Simulation summary

According to r²SCAN, CuNbS₃ (Pnma, orthorhombic) has a volume per atom of 20 Å^3/atom. At the r²SCAN level, TiSn₆O₈ (F-43m, cubic) shows a volumetric mass density of 4.87 g/cm3, an energy relative to competing phases of 69 meV per atom and a cohesive energy (E_coh) of 4.85 eV atom⁻¹.